First-principles data

HSE run on Bi₂PCl₂I (#31), isolated sheet, 2-layer stack finished: theoretical band gap = 1.61 eV
GGA-PBEsol run on RbNaLi₂O₂ (#31) finished: bulk modulus = 26 GPa